crystal  case  functional  remark  reacting H-C distance at the transition state [Å]  reacting Mo-O distance at the transition state [Å]  reacting O-H distance at the transition state [Å]  reacting Mo-C distance at the transition state [Å]
amorphous SiO2 film surface with an areal OH density of 4.1/nm²  reaction O-H* + Mo(PhEt)2 → O-Mo(PhEt)(PhEt·H)* (Mo(PhEt)2 = bis(ethylbenzene)molybdenum) at a full inhibitor layer of butylphosphonic acid (bound by BuPO3H2 + OH* → PC4H10O3* + H2O; 3.4 per nm²), less one molecule per cell,, simulation cell cross-section 1.45 nm²  r2SCAN+rVV10  a spectator ligand has slipped on or left its metal; an unconfirmed saddle; one patch of a glass that a learned potential made; the slab has a lower form  1.45  2.53  1.18  2.89